Calculated properties

* chalcopyrite LiInS2: DFT-PBEsol hole mass (harmonic mean over directions) 0.575 m_e, shear modulus (Hill average) 15.72 GPa, Young's modulus (Hill average) 41.52 GPa, elastic constant C11 47.89 GPa, elastic constant C12 30.06 GPa
* Ga6NP5 (#21), biaxially strained by +1.2% in the (001) plane: PW91 hole mass (harmonic mean over directions) 0.182 m_e
* MoSSe (Cm): PBE+D3(BJ) hole mass (harmonic mean over directions) 0.815 m_e
* Sc3Al2BN6 (#156): DFT-PBE hole mass (harmonic mean over directions) 1.797 m_e
* Mg4TeSe3 (#160), biaxially strained by -3% in the (0001) plane: DFT (LDA) hole mass (harmonic mean over directions) 0.413 m_e, energy relative to the unstrained cell 13.15 meV/atom, mean in-plane stress, positive in tension -2.638 GPa
* SrPbZr2O6 (#123): DFT-PBEsol (remark: doubtful) hole mass (harmonic mean over directions) 1.481 m_e
* SrTiO3 (#160): DFT-r2SCAN (remark: doubtful) hole mass (harmonic mean over directions) 1.151 m_e
* CdAlS2Cl (#10), 4.5 GPa: DFT-PBE hole mass (harmonic mean over directions) 0.892 m_e